Calculated properties

r2SCAN+rVV10 predicts that 4-atom tin cluster on the (111) surface of silicon, each top Si atom capped by one H (lowest-energy structure found, unreacted with the surface) (remark: this method missed its lab check; rests on an intact structure that is metastable against reacting with the surface; the flat form isn't level) has an energy gain per atom on clustering of isolated adatoms (positive if clustering is favorable) of 1.60 eV, an energy to remove one atom from the cluster as an isolated adatom of 2.61 eV, a cohesive energy per atom of the adsorbed cluster, including its bonding to the surface, vs. free atoms (positive = bound) of 2.40 eV and a fragmentation energy, N → 2 + 2 atoms, both fragments adsorbed of 3.28 eV.

DFT-PBEsol predicts that a 3-atom Mo cluster on TiN(111), with a full layer of O in the places of the next N, and H on one O in three (lowest-energy structure found, unreacted with the surface) (remark: the same calculation in r2SCAN+rVV10 missed its lab check; rests on an intact structure that is metastable against reacting with the surface; an idealized termination; the flat form isn't level) has an energy gain per atom on clustering of isolated adatoms (positive if clustering is favorable) of 1.01 eV, an energy to remove one atom from the cluster as an isolated adatom of 1.69 eV, an E/atom above the bulk metal of 3.54 eV and a cohesive energy per atom of the adsorbed cluster, including its bonding to the surface, vs. free atoms (positive = bound) of 3.58 eV.

r2SCAN+rVV10 predicts that a 4-atom copper cluster supported on α-cristobalite SiO₂(101) with Si-H groups at a coverage of 4.9 nm⁻² (lowest-energy structure found, unreacted with the surface) (remark: this method missed its lab check; rests on an intact structure that is metastable against reacting with the surface) has an energy gain per atom on clustering of isolated adatoms (positive if clustering is favorable) of 1.76 eV, an energy to remove one atom from the cluster as an isolated adatom of 2.85 eV, an E/atom above the bulk metal of 2.02 eV, a cohesive energy per atom of the adsorbed cluster, including its bonding to the surface, vs. free atoms (positive = bound) of 2.11 eV and a fragmentation energy, N → 2 + 2 atoms, both fragments adsorbed of 1.76 eV.